chalcopyrite CuGaTe₂ by GGA-PBEsol (remark: without LO-TO splitting) → top zone-centre optical mode 205 cm^-1
Mn6N in P-31m by LDA → mean density of states in a window of roughly ±0.2 eV centred on EF 1.036 states/eV per atom
SiGe₄C in I4̄m2, pressure: 3 GPa by LDA → softest optical mode frequency at q = 0 (negative if unstable) 83.03 cm^-1
TiGeS₂Se₂ in P3̄m1 by rVV10 → softest optical mode frequency at q = 0 (negative if unstable) 25.35 cm^-1
Bi₂O₂S in Pnnm, pressure: 16 GPa by GGA-PBEsol → cell volume per atom 15 A^3/atom
Ca₄Sc₂Ga₄O₁₃ in I4̄2m by GGA-PBEsol → cell volume per atom 16 A^3/atom
NaSr₂CsCl₆ in R3 by SCAN (remark: doubtful: it includes the strain energy of another functional's geometry) → ΔEf -2.5 eV per atom
Ti3Pt3Ge2C in I-4m2 by rev-vdW-DF2 → cell volume per atom 17 A^3/atom
CsKWO₂F₄ in Cm, under biaxial strain of +3% in the (001) plane by GGA-PBEsol → calculated energy gap 3.0 eV
LaPd₄Zn in Cmmm, (100)-plane biaxial strain: -4.5%, cell clamped out of plane by HISS → mean density of states in a window of roughly ±0.2 eV centred on EF 0.238 states/eV per atom, strain energy per atom 76.62 meV atom⁻¹, half-trace of the in-plane stress tensor (compression negative) -16.95 GPa
SrCdAsI in R3̄m, under biaxial strain of -2% in the (0001) plane by PET-OMat-S+D3(BJ) (machine-learned potential) → softest optical mode frequency at q = 0 (negative if unstable) 28.51 cm^-1
La4Ni4As2SbP in Imm2 by PBEsol+DMFT → calculated energy gap 0.0 eV
Cu2ZnSiSTe3 in Cm by HISS → θD^el 272.2 K
PtPdSe4 in C2/m by vdW-DF-cx → mean density of states in a window of roughly ±0.2 eV centred on EF 0.358 states/eV per atom
CdHg₂ZnTe₄ in Pmm2 by r²SCAN0 → calculated energy gap 1.7 eV
In₂Al₅N₄As₃ in Cm by AM05 → mean density of states in a window of roughly ±0.4 eV centred on EF 0.105 states/eV per atom
Sr₂Zn₂OSe₂F₂ in I4/mmm by GGA-PBEsol → average ε∞ 5.335, mean long-wavelength refractive index 2.310, optical birefringence (extraordinary minus ordinary) -0.267, softest optical mode frequency at q = 0 (negative if unstable) -27.92 cm^-1
Zn₃WN₄ in I4̄2m by TASK (remark: doubtful) → directional harmonic mean hole mass ⟨1/mh*⟩⁻¹ 0.859 mₑ
Mo₃In in Pm3̄n by GGA-PBEsol → cell volume per atom 16 A^3/atom
Co₄PtAl₅ in P4/mmm by PBEsol+DMFT → largest long-lived d-shell local moment in the paramagnetic state 0.137 μ_B, largest equal-time local magnetic moment of any d shell 1.318 μ_B, quasiparticle mass renormalisation 1.329
antifluorite Na₂Se by GGA-PBEsol → ΔEf -1.0 eV per atom [observed: formation enthalpy -337.7 kJ/mol (single crystal, 298.15 K, average of two measurements, solution calorimetry)]
InGa₃BSb₅ in R3m by HSE06 (remark: doubtful: it includes the strain energy of another functional's geometry) → ΔEf 0.0 eV per atom
TaV₃Si₂C₂ in P3m1, in the TaV₃Ga₂C₂ lattice by r²SCAN+SOC → mean density of states in a window of roughly ±0.2 eV centred on EF 0.697 states/eV per atom
LuInGa in P6̄m2 by PET-MAD-S 1.6 (machine-learned potential) → softest optical mode frequency at q = 0 (negative if unstable) -61.23 cm^-1
Fe₆CoNi₂Si₃ in Imm2 by HSE12 → calculated energy gap 0.0 eV
NaBrF₂ in P6₃/mmc, uniaxial strain ∥ [0001]: -1.5% by r²SCAN → ε(0) 6
TaMnIrAl in F4̄3m, uniaxial ε_[111] = +1.5%, ε⊥ = 0 by HSE06 (remark: without LO-TO splitting) → top zone-centre optical mode 318 cm^-1
trigonal BaSi2 in P-3m1, -2.4% uniaxial strain along [0001] by rSCAN → mean density of states in a window of roughly ±0.2 eV centred on EF 0.338 states/eV per atom, Fermi-surface average of vF 5.849 10⁵ m/s
BaLaAu₂As₂ in P3̄m1 by GGA-PBEsol → bulk resistivity at room temperature 113 μΩ-cm
Nb6IrPt in Pm-3 by SCAN+rVV10 → calculated energy gap 0.0 eV
BaMg₂ZnGa in I4mm by r²SCAN → bulk resistivity at room temperature 28 μΩ-cm
MgTi in P6̄m2 by GGA-PBEsol → phonon-limited in-plane resistivity ρab at 300 K 35.56 μΩ-cm, phonon contribution to the c-axis resistivity at 300 K 541.1 μΩ-cm, electron-phonon coupling constant λ 0.459, electronic mean free path at T = 300 K 5.615 nm